Calculated properties

Al1 In2 N3 (No. 36), +2.25% (100) biaxial strain by PBEsol -> volume 14.0 Å^3/atom
rock-salt TlCl by PBEsol -> calculated band gap 2.01 eV [measured: TlCl (Pm-3m): band gap 3.22 eV (indirect)]